Ca4P2O in I4/mmm, tetragonal by r2SCAN → compression modulus 67 GPa
Sn in I4/mmm, tetragonal by LDA → compression modulus 42 GPa [lab value: Sn (β, I41/amd): bulk modulus 58.2 GPa (293 K)]